DFT-r2SCAN predicts that Sc3Rh2PdSn3 (P-62m) has a Pd-site V_zz of 8.13 ×10²¹ V/m², an electric field gradient asymmetry η at the palladium nucleus of 0.00, a magnitude of C_Q(Pd) of 130 MHz, a highest ν_NQR(Pd) of 38.9 MHz, a Sn-site V_zz of 14.7 ×10²¹ V/m² and an electric field gradient asymmetry η at the tin nucleus of 0.91.

DFT-r2SCAN gives Y4ScRh5 (P4/mmm) a L* value of 72, a color coordinate a* of 4, a b* of 17 and a C* (CIELAB color) of 17.

r²SCAN+rVV10 gives C22H24N4O4Zn (P-1) a carbon 2p occupation number per atom of 2.7, an occupied C 2p band center relative to the valence band maximum of -5.34 eV, an oxygen 2p occupation number per atom of 4.7 and an occupied O 2p band center relative to the valence band maximum of -3.65 eV.

DFT-r2SCAN gives Sc3Pd4Cd (R-3m) a mean Sc Bader volume of 10.6 Å³, a mean Pd Bader volume of 22.6 Å³ and a mean Cd Bader volume of 18.0 Å³.

DFT-r2SCAN predicts that Rh3BiTe (Pmc21) has a Bi-site V_zz of 52.4 ×10²¹ V/m², an electric field gradient asymmetry η at the bismuth nucleus of 0.19, a magnitude of C_Q(Bi) of 535 MHz, a highest ν_NQR(Bi) of 88.9 MHz, a Te-site V_zz of -11.7 ×10²¹ V/m² and an electric field gradient asymmetry η at the tellurium nucleus of 0.43.

DFT-r2SCAN predicts that Ti2Ni2RhIrAl2 (P-4m2) has a Ti-site V_zz of 0.82 ×10²¹ V/m², an electric field gradient asymmetry η at the titanium nucleus of 0.89, a magnitude of C_Q(Ti) of 4.92 MHz, a highest ν_NQR(Ti) of 0.963 MHz, a Rh-site V_zz of -0.48 ×10²¹ V/m² and an electric field gradient asymmetry η at the rhodium nucleus of 0.69.

DFT-r2SCAN predicts that Ni2W(CN)8 (I4/mcm) has a mean atomic volume of 19.6 Å^3/atom.

DFT-HSE06 gives Sr3ZnRhO6 (R-3c) a computed band gap E_g of 1.35 eV.